DFT results

LiV2O2F (I4/mmm) / r2SCAN+rVV10 / magnetic moment: 0.00 μ_B/atom
TlPaF6 (Cmme) / r2SCAN meta-GGA / magnetic moment: 0.00 μ_B/atom
Ni5Ca2B2 (R-3m) / GGA-PBE / magnetic moment: 0.00 μ_B/atom
Pb8MnO (Pmmn) / r2SCAN meta-GGA / magnetic moment: 0.00 μ_B/atom
Bi2Mg2Ba (P-3m1) / r2SCANh / magnetic moment: 0.00 μ_B/atom
Ba3Mn4Pb2Bi2 (I4/mmm) / r2SCAN meta-GGA / magnetic moment: 0.00 μ_B/atom
Fe3Sc2Si (P6_3/mmc) / r2SCAN meta-GGA / magnetic moment: 0.00 μ_B/atom
Ta3As2Te2 (R-3m) / r2SCAN meta-GGA / magnetic moment: 0.00 μ_B/atom
strontium iodide (P4_2/m) / r2SCAN+rVV10 / magnetic moment: 0.00 μ_B/atom
Hg7F13 (I4/mmm) / r2SCAN meta-GGA / magnetic moment: 0.00 μ_B/atom
Cu4IBr3 (P-43m) / r2SCAN+rVV10 / magnetic moment: 0.00 μ_B/atom
SnPt2Mg2 (P4/mbm) / r2SCAN meta-GGA / magnetic moment: 0.00 μ_B/atom
ZrCrNaF7 (C2/m) / r2SCAN+U (remark: the magnetic order is undecided) / magnetic moment: 0.00 μ_B/atom
InAgSiTe4 (I-4) / r2SCAN meta-GGA / magnetic moment: 0.00 μ_B/atom
RhYSi3 (I4mm) / r2SCAN meta-GGA / magnetic moment: 0.00 μ_B/atom
cobalt diarsenide (Pbca) / r2SCAN meta-GGA / magnetic moment: 0.00 μ_B/atom
PbScLi (P6_3/mmc) / r2SCAN meta-GGA / magnetic moment: 0.00 μ_B/atom
zinc phosphorus trisulfide (C2/m) / r2SCAN+rVV10 / magnetic moment: 0.00 μ_B/atom
ordered Mg0.5Hg0.5O (R-3m) / r2SCANh / magnetic moment: 0.00 μ_B/atom
BaSrAlVO6 (F-43m) / r2SCAN meta-GGA / magnetic moment: 0.00 μ_B/atom
BiRhBa (P2_13) / r2SCAN+rVV10 / magnetic moment: 0.00 μ_B/atom
Al4Pt4Ce (I4/m) / r2SCAN meta-GGA (remark: the magnetic order is undecided) / magnetic moment: 0.00 μ_B/atom
ZnPrLi5Sb3 (R3m) / r2SCAN+rVV10 (remark: 4f moments left out) / magnetic moment: 0.00 μ_B/atom
Na2H2S3O10F2 (C2) / r2SCAN+rVV10 / magnetic moment: 0.00 μ_B/atom